PBEsol on HSE06 geometries run on HfZrO4 in Pc, Mg on Hf's site next to Ta on Hf's site, polar orthorhombic phase, Hf and Zr in alternate (001) planes, charge -2, spin 1/2, about C1 symmetry, nucleus: Zr with 7 O at 2.04 to 2.27 Å, 3.41 Å from the atom with the most spin (remark: not checked against measurements) finished: quadrupole coupling eQVzz/h of ⁹¹Zr = -20.9 MHz